Calculated properties

cesium sodium chromium fluoride Cs2NaCrF5 in I4/mmm / r²SCAN+U+rVV10 / volume 18.0 Å³/atom